Task: estimate the HSE06 on r2SCAN geometries result for interstitial Li at the Lomer edge dislocation in Si (silicon) (Fd-3m, cubic) (Burgers vector 1/2⟨110⟩, line along ⟨110⟩, glide plane (001), core structure: 5/7 ring, one defect per 15.4 Å of line) (remark: the same calculation in r2SCAN missed its lab check; the crystal between the cell's cores is strongly sheared).
Answer: binding energy to the dislocation (positive if they attract, charge +1) 0.37 eV